r²SCAN run on PbHg3S4 (space group P-43m) finished: me* = 0.48 m0
MS-PBEl run on CO2 (space group C222_1) finished: me* = 1.91 m0
optB88-vdW run on C22H24S2 (space group P-1) (remark: doubtful) finished: me* = 4.81 m0
r²SCAN run on Fr2NiH4 (space group I4/mmm), on the lattice of Fr2PtH4 finished: me* = 0.53 m0
r²SCAN run on zircon-type ScPO4, [100] axis strained uniaxially by +0.8% (remark: doubtful) finished: me* = 4.24 m0
r²SCAN run on PbMgS2 (space group P3m1) finished: me* = 0.52 m0
LDA run on CTe2 (space group Pbcn) finished: me* = 0.50 m0
HSE06+D3(BJ) run on Al6Te2Se3S (space group P3m1) finished: me* = 0.39 m0
PBEsol+D3(BJ) run on Sr2SeI2 (space group R-3m) finished: me* = 0.66 m0
vdW-DF3-opt1 run on C2H4P4 (space group Cc), under an applied pressure of 3 GPa finished: me* = 0.57 m0
HSE06 run on Na2AuGaF6 (space group C2/m) finished: me* = 0.78 m0
rVV10 run on C10H6Tl2F4N4 (space group C2/m), at 3 GPa finished: me* = 1.33 m0
r²SCAN run on Cs3MnO4 (space group I-42m), using the Cs3ReO4 cell parameters (remark: doubtful) finished: me* = 4.46 m0
r²SCAN run on MgSnSi2O7 (space group C2) finished: me* = 0.46 m0
r²SCAN run on ordered PbMgS0.5Se1.5 (space group P4mm), under an applied pressure of 1.5 GPa (remark: doubtful) finished: me* = 0.31 m0
PBEsol+D3(BJ) run on Zn2Cd2SSeTe2 (space group Amm2) (remark: doubtful: the differences between the cells may be largely numerical noise or rounding) finished: me* = 0.09 m0
mTASK run on RbSbF4 (space group C2) finished: me* = 1.59 m0
HISS run on CaZnAs (space group C2/m) finished: me* = 0.40 m0
r²SCAN run on WO3 (space group P-42_1m), [001] axis strained uniaxially by -1.6% (remark: doubtful) finished: me* = 0.41 m0 [experiment: unstrained WO3 (P21/c): electron mass = 0.9 m_e (298 K, approximate value)]
AM05 run on NaMgSbI6 (space group P312) finished: me* = 0.95 m0
HISS run on LaBi2O4Cl (space group P4/mmm), biaxially strained by -0.5% in the (001) plane finished: me* = 0.30 m0
r²SCAN+rVV10 run on ordered In0.4Sc0.2Al0.4N (space group I-4m2) finished: me* = 0.23 m0
r²SCAN run on ordered Ba0.75Sr0.25PdTe (space group C2), biaxially strained by +1.5% in the (010) plane (remark: doubtful: the gap is so narrow that the bands may be inverted) finished: me* = 0.16 m0
PBEsol run on ordered Cs0.5Rb0.5PbBr3 (space group P4/mmm) finished: me* = 0.19 m0